{"formula": "Ru2AlB2", "sg": "Cmmm", "xc": "DFT (LDA)", "density of states N(E) averaged over approximately EF ± 0.2 eV [states/eV per atom]": 0.338}
{"formula": "Cr3V2", "sg": "I4/mmm", "case": "under biaxial strain of -3% in the (001) plane", "xc": "DFT-PBEsol", "density of states N(E) averaged over approximately EF ± 0.2 eV [states/eV per atom]": 0.619, "E_strain [meV per atom]": 36.19, "average in-plane stress (σxx + σyy)/2 (tensile > 0) [GPa]": -16.64}
{"formula": "ZnTa2", "sg": "Fmmm", "xc": "DFT-r2SCAN", "density of states N(E) averaged over approximately EF ± 0.2 eV [states/eV per atom]": 0.692, "mean Fermi velocity ⟨vF⟩ [10⁵ m/s]": 4.669}
{"formula": "Pt3Ta2", "sg": "P3m1", "case": "under an applied pressure of 12 GPa", "xc": "DFT-r2SCAN", "density of states N(E) averaged over approximately EF ± 0.2 eV [states/eV per atom]": 0.732}
{"formula": "RhCu3Al4", "sg": "P4/mmm", "xc": "DFT (LDA)", "density of states N(E) averaged over approximately EF ± 0.2 eV [states/eV per atom]": 0.348}
{"formula": "Cu5AgCo", "sg": "R3m", "xc": "DFT-PBEsol", "density of states N(E) averaged over approximately EF ± 0.2 eV [states/eV per atom]": 0.503, "degree of spin polarisation around EF [%]": -38.88, "maximum atom-resolved spin moment [Bohr magnetons]": 1.629}
{"formula": "In2Ba2P2O", "sg": "I4/mmm", "xc": "r2SCAN-L", "density of states N(E) averaged over approximately EF ± 0.2 eV [states/eV per atom]": 0.501}
{"formula": "HfN", "sg": "P6_3/mmc", "case": "-1.5% [0001] uniaxial strain", "xc": "r2SCAN+rVV10", "density of states N(E) averaged over approximately EF ± 0.2 eV [states/eV per atom]": 0.234, "E_strain [meV per atom]": 4.471, "uniaxial stress (tension positive) [GPa]": -8.563}
{"formula": "PdNiSrSi", "sg": "P6_3mc", "xc": "SCAN", "density of states N(E) averaged over approximately EF ± 0.2 eV [states/eV per atom]": 0.513}
{"formula": "Co3PdSiGe3", "sg": "Cm", "xc": "DFT-PBEsol", "density of states N(E) averaged over approximately EF ± 0.2 eV [states/eV per atom]": 0.555}
{"formula": "Pt2Ir3Al5", "sg": "P4/mmm", "xc": "DFT-r2SCAN", "density of states N(E) averaged over approximately EF ± 0.2 eV [states/eV per atom]": 0.206}
{"formula": "Pd8Mo", "sg": "I4/mmm", "case": "under biaxial strain of -1.5% in the (001) plane", "xc": "DFT-PBEsol", "remark": "doubtful: the average over energy may be far from the value at the Fermi level itself, and can even change the other way", "density of states N(E) averaged over approximately EF ± 0.2 eV [states/eV per atom]": 0.872}